Simulation summary

Task: estimate the r2SCAN+rVV10//rev-vdW-DF2 result for decomposition of adsorbed RuH(PF2)(PF3) to adsorbed RuH(PF2) and adsorbed PF3 on the Ru(0001) surface (remark: this method puts whole depositions too far uphill).
Answer: ΔE of reaction with adsorbates at infinite separation -0.24 eV

Task: estimate the optB88-vdW//rev-vdW-DF2 result for the reaction Mo(PhEt)* → Mo* + PhEt* on Mo(110) precovered with 8.0 O per nm² (1.12 nm² cell, PhEt: ethylbenzene) (remark: this method puts whole depositions too far uphill; the layer rearranges into a higher form than its reference, and a lower one may exist).
Answer: ΔE of reaction with adsorbates at infinite separation 0.49 eV

Task: estimate the ωB97M-V//r2SCAN+rVV10 with a CCSD(T) cluster correction result for the reaction O-H* + (O)2Zr(NMe2)2* → (O)3Zr(NMe2)* + HNMe2 (later ligand exchange; following O-H* + Zr(NMe2)4 → O-Zr(NMe2)3* + HNMe2 and then O-H* + O-Zr(NMe2)3* → (O)2Zr(NMe2)2* + HNMe2; the grafted Zr is bonded to two O of the surface) on amorphous SiO2 with a surface OH concentration of 4.1 per nm² (1.45 nm² surface cell) (remark: not checked against measurements; may be largely strain; one patch of a glass that a learned potential made).
Answer: energy of reaction to the separated products 0.16 eV, ΔE(ads. products), pre-desorption reaction energy -0.96 eV and desorption energy of the gas-phase product 1.12 eV

Q: What does r2SCAN+rVV10//rev-vdW-DF2 give for the reaction CF2O* → CFO* + F* on Rh(211) (remark: not checked against measurements; the slab's lower magnetic state isn't used)?
A: The ΔE of reaction with adsorbates at infinite separation is -1.05 eV.

Task: estimate the RPBE//rev-vdW-DF2 result for the decomposition of adsorbed MoO(HCl)NCl2 to adsorbed MoONCl2 and HCl over the Mo/N-terminated (001) surface of β-Mo2N (remark: this method puts whole depositions too far uphill).
Answer: ΔE of reaction with adsorbates at infinite separation -0.11 eV